According to r2SCAN+rVV10, the reaction Ru(dmbd)(CO)3 → Ru(dmbd)(CO)2* + CO* (Ru(dmbd)(CO)3 = tricarbonyl(2,3-dimethylbutadiene)ruthenium) at a full inhibitor layer of bis(dimethylamino)dimethylsilane (bound by SiMe2(NMe2)2 → SiC6H17N2* + ½ H2; 1.9 per nm²), less one molecule per cell, on clean ruthenium (0001) surface (1.57 nm² cell) (remark: not checked against measurements) has an ETS relative to the separated reactants of -3.61 eV, an activation energy from the adsorbed state of 0.21 eV and a reaction energy with the products still adsorbed, referenced to the separated reactants of -3.82 eV. At the ωB97M-V//r2SCAN+rVV10 level, the reaction O-H* + InCp → O-In* + CpH (InCp = (cyclopentadienyl)indium) on amorphous Al2O3 with 7.2 OH per nm² (1.11 nm² cell) (remark: r2SCAN+rVV10 missed its lab check on barriers; one patch of a glass that a learned potential made; the slab has a lower form) shows an ETS relative to the separated reactants of 0.05 eV. At the HSE06-D3(BJ)//r2SCAN+rVV10 level, the reaction [C3H4F3S]* + MoCl5 → Cl* + [C3H4F3S]MoCl4 at a full inhibitor layer of CF3C2H4SH (bound by CF3C2H4SH + NH2* → C3H4SF3* + NH3; 3.4 per nm²) on amorphous Si3N4 with 4.3 NH2 and 4.3 NH per nm² (1.16 nm² cell) (remark: not checked against measurements; an unconfirmed saddle; its edge-sharing tetrahedra may be unusually reactive; one patch of a glass that a learned potential made; the slab has a lower form) shows an ETS relative to the separated reactants of 0.75 eV and an activation energy from the adsorbed state of 1.35 eV. At the rev-vdW-DF2//r2SCAN+rVV10 level, the reaction O-H* + Ru(C6H6)(chd) → O-Ru(C6H6)(chd·H)* (Ru(C6H6)(chd) = (benzene)(1,3-cyclohexadiene)ruthenium) at a full inhibitor layer of acetic acid (bound by AcOH + OH* → C2H3O2* + H2O; 3.4 per nm²) on amorphous SiO2 film surface with an areal OH density of 4.1/nm² (1.45 nm² cell) (remark: not checked against measurements; a spectator ligand has slipped on or left its metal; one patch of a glass that a learned potential made; the slab has a lower form) shows an ETS relative to the separated reactants of 1.99 eV, an activation energy from the adsorbed state of 2.65 eV, an increase in TS energy caused by the inhibitor, relative to the uninhibited surface, each at its best site of 2.22 eV and a reaction energy with the products still adsorbed, referenced to the separated reactants of 0.77 eV. At the optB88-vdW//r2SCAN+rVV10 level, the reaction Hf(OiPr)4 → Hf(OiPr)3* + OiPr* (Hf(OiPr)4 = tetraisopropoxohafnium) at a full inhibitor layer of aniline (bound by aniline → C6H6N* + ½ H2; 2.0 per nm²), less one molecule per cell, on clean tungsten (110) surface (1.48 nm² cell) (remark: not checked against measurements; an unconfirmed saddle) shows an ETS relative to the separated reactants of -2.44 eV, an activation energy from the adsorbed state of 0.60 eV and an increase in TS energy caused by the inhibitor, relative to the uninhibited surface, each at its best site of 0.62 eV.